1. α-cristobalite SiO2(101) with 4.9 single silanols per nm², B atom (in a molecule with no bond to the surface; bonded to 3 O) of intact adsorbed B(OEt)3, coverage 0.61 per nm²: PBEsol ΔSCF on r²SCAN+rVV10 geometries (remark: not checked against measurements) core-level B 1s binding-energy shift (relative to B bonded to 3 O in gaseous B(OEt)3) 0.93 eV
2. fluorinated monoclinic HfO2(-111) surface (18.3 F/nm²), C atom (bonded to O and Co; C-O 1.14 Å, C-Co 1.80 Å; one of 5 alike) of intact adsorbed dicobalt hexacarbonyl tert-butylacetylene, coverage = 0.76/nm2: HSE06 ΔSCF on r²SCAN+rVV10 geometries (remark: its lab check passed, but had no case like this; the surface is metastable, as it has a lower form; a bond of the surface opens; less sure, as electrons probably drifted into a level that the hole pulls down) C 1s core ionization energy (relative to the vacuum level of the surface with no adsorbate, calibrated using one experimental peak) 293.55 eV